First-principles data

adsorbate-free monoclinic ZrO₂(1̄11) surface, ordered monolayer of the thiol C6HF5S (R-SH → RS* + H*, R = pentafluorophenyl, H* on a surface anion) by rev-vdW-DF2 (remark: not checked against measurements; a small difference, which magnifies errors) => reaction energy per added molecule (on going from 2.25 to 3.38 per nm², negative if favourable) -0.7 eV
Si₀.₅Ge₀.₅(100) passivated with OH on the Si end and H on the Ge end of every dimer, switching sides from one dimer to the next in the row, F atom (bonded to Si of the surface; one of 2 alike) of reacted F2 (split into 2 × F (on Si)), surface coverage 0.82 nm⁻² by r2SCAN+rVV10 (remark: one random arrangement of the alloy; other products may be lower) => bond length F-Si (to the surface) 1.59 Å, height above the adsorbate-free surface's top heavy atom 0.5 Å
(2×1)-reconstructed Ge(100) surface with one Ge–OH and one Ge–H per dimer, all Ge–OH on the same side of the row, Cl atom (in Cl3Si; bonded to Si; one of 3 alike) of reacted SiHCl3 (split into Cl3HOSi (with OH from the slab, with no bond to the surface) and H (on Ge)), surface coverage 0.78 nm⁻² by PBEsol ΔSCF on r2SCAN+rVV10 geometries (remark: its lab check passed, but had no case like this; other products may be lower) => core-level Cl 2p3/2 binding energy (from the vacuum level of the adsorbate-free surface, calibrated to one measured line) 204.99 eV
single adatom of Zr at a step of type A (square microfacet) on Hf(0001) by PBEsol (remark: the same calculation in r2SCAN+rVV10 missed its lab check on barriers) => hopping barrier along the step's foot 0.612 eV, barrier for descending the step by a hop, from its upper edge 1.736 eV, barrier for descending the step by exchange, from its upper edge 0.562 eV
bare (111)-oriented platinum surface, ordered monolayer of the alcohol C18H38O (R-OH → RO* + ½ H2, R = octadecyl), molecular coverage 4.28 nm⁻², 2 per periodic cell by optB88-vdW on rev-vdW-DF2 geometries (remark: not checked against measurements; noisy by about 0.05 eV) => work function of the uncoated surface 6.00 eV
short-circuited TiB₂(0001)/Pca2_1-Hf₀.₅Zr₀.₅O₂(001)/TiB₂(0001) heterostructure with each electrode terminated by its B plane, 8 cation layers thick, ordered alloy, AlB₂-type TiB₂ strained to match the film, abrupt interfaces, single domain, polarization relative to cubic fluorite by r2SCAN+rVV10 (remark: not checked against measurements) => out-of-plane electric field in the film (negative if it opposes the polarization) 5.8 MV/cm
WC (P6̄m2, hexagonal), Br interstitial migration, at the rate-limiting saddle point for three-dimensional migration, Br adjacent to 3 C and 4 W, while at equilibrium Br replaces one C and pushes it off its site by r²SCAN => vibrational energy ħω of Br in the fixed host (lowest of three modes) 28 meV, vibrational energy ħω of Br in the fixed host (middle of three modes) 48 meV, vibrational energy ħω of Br in the fixed host (highest of three modes) 52 meV
α-quartz GeO2 (P3121), Al on Ge's site next to N on O's site, charge +1, spin 1/2, about C1 symmetry, nucleus: Al with 3 O at 1.68 to 1.89 Å and 1 N at 1.94 Å, part of the defect, 1.94 Å from the atom with the most spin by HSE06 (remark: the isotropic part lacks core polarization) => principal ²⁷Al hyperfine value (smallest in size) -16.3 MHz, principal ²⁷Al hyperfine value (middle in size) -20.7 MHz, principal ²⁷Al hyperfine value (largest in size) -22.0 MHz
amorphous Ga-Zn oxide (Ga:Zn = 1:1), O atom (bonded to 2 Ga and 1 Zn; 2.71 Å from the defect) at interstitial H (charge -1; as H on metal; nearest metals Zn at 1.6 Å, Ga at 1.8 Å, Zn at 2.4 Å, Ga at 3.0 Å and Zn at 3.1 Å) by HSE06 on r2SCAN geometries (remark: such values missed their lab check; a learned potential made the glass; usually not the lowest form at this charge) => quadrupole coupling C_Q of ¹⁷O 5.47 MHz
amorphous In-Ga-O with In:Ga = 3:1, O atom (neighbours Ga at 1.86 Å (which has 5 O), Ga at 1.87 Å (5 O), In at 2.18 Å (5 O); 3.97 Å from the defect) at interstitial H (charge -1; as H on metal; nearest metals In at 1.8 Å, In at 1.9 Å, Ga at 2.8 Å, In at 3.1 Å and In at 3.4 Å) by HSE06 ΔSCF on r2SCAN geometries (remark: not checked against measurements; a learned potential made the glass; usually not the lowest form at this charge; without the cell's charged background, about 0.2 eV higher per unit of positive charge) => core-level O 1s binding-energy shift (relative to its element's mean in the defect-free film) 0.24 eV
bare Mo(110), band of the in-plane vibration of H bonded to three Mo (the higher in wavenumber of 2 such; one mode per cell) at the reacting site before the step NMe2* + H* → HNMe2 (earlier: HNMe2 dissociates at a bond to H), 1.1 nm² cell by PBEsol (remark: such values missed their lab check in r2SCAN+rVV10) => harmonic wavenumber 847 cm-1
α-In₂Se₃-type monolayer of In₂Se₂Te (Se-In-Se-In-Te from the bottom), AbBaC-stacked and polar, not strained to the reference, which is the polar form with its tetrahedral metal below by r2SCAN+rVV10 (remark: not checked against measurements; rough, as the gap is nearly or fully closed) => energy relative to the polar form 8.04 meV per 5-atom cell
Cl at the (11-24)[1-100] symmetric tilt grain boundary in hcp Ru, 1.55 solute atoms per nm² by r²SCAN (remark: this method missed its lab check) => segregation energy from its most stable site in bulk Ru (negative if bound) (most stable site) -1.89 eV
pristine (010) face of beta-Ga₂O₃, band of the Si-O stretch of O bonded to two Ga and Si (one mode per cell) at the reacting site after the step SiMe3(NMe2) → SiMe3* + NMe2*, cell area 1.4 nm² by rev-vdW-DF2 (remark: such values missed their lab check in r2SCAN+rVV10; the product may have lower forms) => harmonic wavenumber 750 cm-1
outward diffusion of O at the Ni-terminated δ-Ni2Si(100) surface, axes b < a < c, 1.9 O atoms/nm², from its most stable site up to 2.15 Å deep to that on the surface by r2SCAN+rVV10 on rescaled rev-vdW-DF2 geometries (remark: not checked against measurements; a whole plane shifted sideways, so it may depend on the slab's size) => overall barrier (without zero-point energy) 0.26 eV
the transition state of the gas-phase protolysis Ta(OH)Br4 + H2O → Ta(OH)2Br3 + HBr, singlet path by ωB97X-D3(BJ) => Ta-Br distance (breaking bond) 2.93 Å, Ta-Br Mayer bond order (breaking bond) 0.41, H-O distance (breaking bond) 1.49 Å, H-O Mayer bond order (breaking bond) 0.19, Ta-O distance (forming bond) 2.01 Å, Ta-O Mayer bond order (forming bond) 0.89
reaction Cu(P(CH3)3)(acac)* → Cu(P(CH3)3)* + acac* on Al-terminated θ-CuAl2(001) precovered with 5.5 CH3 per nm², 1.83 nm² cell, acac: acetylacetonate by harmonic transition-state theory on rev-vdW-DF2 (remark: this method missed its lab check on clean surfaces' barriers; the surface itself rearranges; the layer rearranges into a higher form than its reference, and a lower one may exist; it may split as it lands; only an estimate, as no saddle converged; may be too fast, as any rise to the separated fragments isn't counted) => log10 of the forward rate constant in s⁻¹ (200 °C) 11.9, log10 of the forward rate constant in s⁻¹ (300 °C) 12.1, log10 of the forward rate constant in s⁻¹ (400 °C) 12.2
clean monoclinic HfO₂(001) slab, B atom (in BH4; bonded to 4 H, and to Hf of the surface) of reacted B2H6 (split into BH2 (on Hf and O) and BH4 (on Hf)), surface coverage 0.95 nm⁻² by PBEsol ΔSCF on r2SCAN+rVV10 geometries (remark: not checked against measurements; the surface is metastable, as it has a lower form; other products may be lower) => core-level B 1s binding-energy shift (relative to B bonded to 4 H and B in gaseous B2H6) -2.58 eV
Ge–Sn bond oxidation in GeH₂(OH)-SnH₃ (GeSn cluster model) by aqueous H₂O₂, 1 M etchant plus 3 more explicit water molecules, one-step oxidation channel, not the lowest channel identified by PBE0-D3(BJ)/SMD//B3LYP-D4 (remark: this method missed its lab check) => Gibbs energy barrier at 25 °C (largest rise from the reactants or any minimum reached first) 131.8 kJ/mol
ZrHfO₄ (Pc, monoclinic), Al atom occupying a Zr lattice site complexed with a N atom occupying an O lattice site (Al_Zr–N_O), polar orthorhombic phase, Hf and Zr in alternate (001) planes, charge -1, spin 1/2, on the O site with 1 Hf and 2 Zr at a mean 2.11 Å, about C1 symmetry, nucleus: O with 2 Hf at 2.12 to 2.27 Å and 2 Zr at 2.14 to 2.28 Å, 2.91 Å from the atom with the most spin by r2SCAN on HSE06 geometries => quadrupole coupling eQVzz/h of ¹⁷O -1.00 MHz, net spin on the atom (in its Voronoi cell) 0.020 electrons
GaN(0001) surface precovered with 3/4 ML OH and 1/4 ML H₂O atop Ga, with 5.7 HF per nm² then adsorbed, removal of one surface atom as NH3(g), 1.05 nm² surface cell by r2SCAN+rVV10 (remark: not checked against measurements; a rebuilt layer, which a real surface needn't reach; an upper bound; the polar slab has an unscreened field; the starting surface has a lower form) => removal energy (at the easiest site found, with any ligands taken from the surface) 1.39 eV
α-quartz SiO₂, Sn atom occupying a Si lattice site complexed with an interstitial Na atom (Sn_Si–Naᵢ), charge 0, spin 1/2, about C1 symmetry, nucleus: Na with 6 O at 2.19 to 2.42 Å, part of the defect, 2.89 Å from the atom with the most spin by DD-PBE0 on HSE06 geometries => quadrupole coupling eQVzz/h of ²³Na -3.70 MHz, net spin on the atom (in its Voronoi cell) 0.000 electrons
the gas-phase dissociation PMe2(NiPr2) → PMe2 + NiPr2 by B2GP-PLYP-D3(BJ)//ωB97X-D3(BJ) (remark: not checked against measurements) => bond dissociation energy at 0 K 2.89 eV
Al occupying Ru sites at the coincidence-lattice interface of RuAl(110) against Ti-terminated TiN(111), antisite atom placed on the most open Ru site, one per 1.64 nm², 13:21 surface cells matched, rotation angle 11.3°, TiN strains 1.7% and -1.2% by r²SCAN (remark: not checked against measurements; an idealized interface, with no sites tried inside the TiN) => segregation energy from a substitutional site in bulk RuAl (negative if bound) 0.57 eV